First-principles data

* bare TiN(100), reaction GaCl3 → GaCl2* + Cl*, 1.16 nm² cell, gas at 10 Pa: transition-state theory on rev-vdW-DF2//r²SCAN+rVV10 (remark: this method missed its lab check on sticking probabilities; a higher saddle may lie on the way; other bonds change too; the adsorbed molecule has a nearly broken bond; the product can fall back, so it assumes a further step that takes 1 s; the saddle may be that of another motion) base-10 logarithm of the per-site net rate in s⁻¹ at 150 °C, assuming no competing reactions -0.2, base-10 logarithm of the per-site net rate in s⁻¹ at 250 °C, assuming no competing reactions -0.2, base-10 logarithm of the per-site net rate in s⁻¹ at 350 °C, assuming no competing reactions -0.2, base-10 logarithm of the per-site net rate in s⁻¹ at 450 °C, assuming no competing reactions -0.2
* Sc(Me-amd) adsorbed on Sc/Si-terminated ScSi(010) (axes c < a < b), Me-amd: N,N'-dimethylacetamidinate: r²SCAN+rVV10//rev-vdW-DF2 (remark: the same calculation in rev-vdW-DF2 missed its lab check; the program warned about an electronic state) formation energy taking Sc(s), CH4(g), NH3(g) and H2(g) as the reference states 2.82 eV